Computed values

Crystal, Symmetry, Method, Result, experiment
BaHgGeSe4, Ama2, r2SCAN+rVV10 and r2SCAN, largest shear thickness coupling k2 2.0 %; largest clamped film e31f 0.18 C/m²; largest harvesting figure 0.29 GPa, -
c-boron phosphide, -, r2SCAN, mean linear thermal expansion at 300 K 3.1 ppm/K; mean linear thermal expansion from 300 to 1000 K 5.1 ppm/K; fully quasi harmonic thermal expansion at 300 K 3.2 ppm/K; mean Gruneisen parameter at 300 K 0.76; thermal pressure at 300 K 1.6 MPa/K; zero point swelling 0.87 % of volume, linear thermal expansion coefficient 3.6 10⁻⁶/K (300 K)